r²SCAN run on low-density amorphous InGaZnO4 (5.53 g/cm³), O atom (bonded to 1 Ga and 2 Zn at 1.79 to 1.99 Å), quenched, defect-free, sample ID 3 (remark: such values missed their lab check; a learned potential made the glass) finished: ¹⁷O quadrupole coupling C_Q (eQV_zz/h) = 4.90 MHz, EFG tensor asymmetry = 0.70